crystal, symmetry, functional, result
BaBrI, No. 129, GGA-PBEsol, mean electronic relative permittivity 4.221; long-wavelength refractive index (mean over directions) 2.054; birefringence (extraordinary less ordinary index) 0.020
CaMg2Se3, No. 71, GGA-PBEsol, bulk modulus 60 GPa